amorphous SiO2 surface with 4.1 OH groups per nm², band of the antisymmetric Hf-O stretch of OH bonded to Hf (mixed with the motion of the slab's own bonds; one mode per cell) at the reacting site before the step O-H* + O-Hf(OH)3* → (O)2Hf(OH)2* + H2O (earlier: HfCl4 binds at O-H and loses Cl as HCl, then H2O replaces the grafted group's Cl with OH, releasing HCl (three times)), A_cell = 1.5 nm² by rev-vdW-DF2 (remark: such values missed their lab check in r2SCAN+rVV10; one small patch, and a learned potential made the glass; less sure, as it couples to atoms that were held) => harmonic wavenumber 684 cm-1
orthorhombic hafnium dioxide [#29], Si_Hf–O_i complex, charge +2, at a 3-fold site of O, C1 symmetry, local vibrational mode: the highest of 4, an asymmetric O-O-Si stretch by PBEsol at r2SCAN's lattice (remark: its lab check passed, but had no case like this) => harmonic wavenumber 927 cm-1